Compound & Case & Method & Remark & ΔBE(Mg 2p3/2) vs. the substrate peak [eV] & Initial-state contribution to the substrate-referenced magnesium 2p3/2 binding-energy shift [eV] & Screening component of the substrate-referenced magnesium 2p3/2 binding-energy shift [eV] \\
\hline
bare MgO(100) & surface Mg atom (bonded to 5 O, and to N of the adsorbate; 0.2 Å above the adsorbate-free surface's top heavy atom; one of 3 alike) beside intact adsorbed Hf(NMe2)4, coverage 0.71 per nm² & r2SCAN ΔSCF on r2SCAN+rVV10 geometries & its lab check passed, but had no case like this & 0.37 & 0.33 & 0.04 \\